Calculated properties

At the CHGNet 0.3.0 (machine-learned potential) level, ReNi2 (space group Cmcm) (remark: without LO-TO splitting) shows a highest Γ-point phonon frequency of 234 cm^-1. According to hybrid DFT (HSE06), Sr3Sc2O6 (space group I4/mmm) has a density of 4.493 g/cm3, a mean NN distance of 2.138 angstrom, a unit cell dimension a of 4.061 angstrom, a unit-cell edge length c of 20.12 angstrom and a mean Sc-site bond distance (CN = 5) of 2.043 angstrom. According to DFT (r2SCAN), Cu2InAlSeS3 (space group P1) has a lowest optical phonon frequency at Γ (imaginary shown as negative) of 68.83 cm^-1. According to DFT (PBEsol), Te (space group P3121) (applied [0001]–[1-100] shear of +1.5%) (remark: doubtful: it relaxed to a cell whose proportions differ from the given one's by over 8%) has an E(ε) − E(0) of 1.049 meV/atom and a shear stress component of 0.707 GPa.